Computed values

WAs (space group P6_3mc, hexagonal) by PBE → formation energy 0.46 eV/atom
alpha-GaAsO4 (space group P3121) by WC (remark: doubtful: it includes the strain energy of another functional's geometry) → formation energy -1.42 eV/atom; vs expt.: formation enthalpy -240.6 kcal/mol, or -1.739 eV/atom (298 K)
Pb2ZrSnO6 (space group Pmm2) by r2SCAN → formation energy -2.14 eV/atom
CsCl-type TiRh by LAK → formation energy -0.74 eV/atom; vs expt.: TiRh (phase not stated): formation enthalpy -143 kJ/mol (calorimetry at 1400 K, high-temperature mixing calorimetry)
La3RuAl2O9 (space group P4/mmm, tetragonal) by PBE (remark: doubtful: it includes the strain energy of another functional's geometry) → formation energy -2.77 eV/atom
RuCo2Ni2Si10 (space group R3m, rhombohedral) by PBE (remark: doubtful: it includes the strain energy of another functional's geometry) → formation energy -0.34 eV/atom
SnZnO2 (space group P4mm) by PBE+D3(BJ) → formation energy -1.13 eV/atom
IrPdGe (space group P-62m, hexagonal) by PBE → formation energy -0.25 eV/atom
InGa2As3 (space group P3m1, trigonal) by PBEsol → formation energy -0.25 eV/atom
Fe3AuNi8 (space group Pmmm, orthorhombic) by PBEsol → formation energy -0.03 eV/atom
Zn2PCl (space group P3m1, trigonal) by PBEsol+D3 (remark: doubtful: it includes the strain energy of another functional's geometry) → formation energy -0.41 eV/atom
NbAg7 (space group Im-3m, cubic) by r2SCAN → formation energy 0.40 eV/atom
ordered MoTe0.5Se0.5 (space group P3m1, trigonal) by LDA (remark: doubtful: it includes the strain energy of another functional's geometry) → formation energy 0.07 eV/atom
ScTaMo2 (space group P2/m, monoclinic) by PET-OMAD-S (machine-learned potential) → formation energy 0.09 eV/atom
MgZn2O3 (space group Cm, monoclinic) by SevenNet-l3i5+D3(BJ) (machine-learned potential) → formation energy -1.87 eV/atom
GaBAs2 (space group P-4m2, tetragonal) by r2SCAN → formation energy -0.09 eV/atom
MgIn3 (space group I4/mmm, tetragonal) by MS2 (remark: doubtful: it includes the strain energy of another functional's geometry) → formation energy -0.06 eV/atom
GaSn11 (space group Cm) by PET-MAD-S 1.6 (machine-learned potential) → formation energy 0.13 eV/atom
AlB3N2As2 (space group Pmm2) by PET-OMAD-S (machine-learned potential) (remark: doubtful: it includes the strain energy of another functional's geometry) → formation energy 0.00 eV/atom
MgIn2SnO6 (space group P-6m2, hexagonal) by PBEsol → formation energy -1.76 eV/atom
La2MoO6 (space group P-31m, trigonal) by WC (remark: doubtful: it includes the strain energy of another functional's geometry) → formation energy -2.65 eV/atom
CdMg4S5 (space group P3m1) by MS2 (remark: doubtful: it includes the strain energy of another functional's geometry) → formation energy -1.38 eV/atom
ordered In0.2Ga0.8Sb (space group Cm, monoclinic) by PBE (remark: doubtful: it includes the strain energy of another functional's geometry) → formation energy -0.13 eV/atom
Ga5AlN6 (space group Cm) by revPBE+D3(BJ) (remark: doubtful: it includes the strain energy of another functional's geometry) → formation energy -0.72 eV/atom